Calculated properties

We ran DFT (r2SCAN) on interstitial hydrogen at the Σ = 5 (210)[001] symmetrical tilt grain boundary in fluorite-type NiSi2 (solute coverage of one atom per 1.30 nm²) (remark: not checked against measurements) and found that its E_seg at the most stable site, relative to a bulk NiSi2 interstitial site (negative = bound) is -1.38 eV.